DFT results

| Compound | Case | Method | Remark | Core-level Rh 3d5/2 binding energy (from the Fermi level, calibrated to one measured line) [eV] | Core-level Rh 3d5/2 binding-energy shift (relative to the substrate's own line) [eV] |
|---|---|---|---|---|---|
| bare Rh(111) | surface Rh atom (bonded to 9 Rh, and to Cl and Si of the adsorbate; 0.1 Å above the adsorbate-free surface's top heavy atom) beside reacted SiHCl3 (split into Cl2Si (on Rh), H (on Rh) and Cl (on Rh)), coverage 1.01 per nm² | PBEsol ΔSCF on r2SCAN+rVV10 geometries | its lab check passed, but had no case like this; other products may be lower | 306.95 | -0.27 |